Computed values

- L12 SnPt<sub>3</sub> [Pm-3m, no. 221]: DFT-PBE density of states within about 0.2 eV of the Fermi level 0.298 states/eV per atom, mean Fermi velocity 2.996 10⁵ m/s, Drude plasma energy (mean over directions) 2.229 eV, resistivity times mean free path, ρλ (mean over directions) 32.35 10⁻¹⁶ Ω m²
- PbSiGe<sub>2</sub> [P3m1, no. 156]: PET-MAD-S 1.6 (machine-learned potential) volume 26.8 Å³/atom
- Mn<sub>3</sub>Li<sub>3</sub>SbO<sub>8</sub> [C2/m, no. 12], (001) plane strained biaxially by +3.6%: DFT-PBEsol longest distance from O to its first shell of neighbours 2.463 Å, strain normal to the (001) plane -1.803 %
- Ca2CrReO6 [Fm-3m]: PBE+U (remark: doubtful) net moment 0.10 μB/atom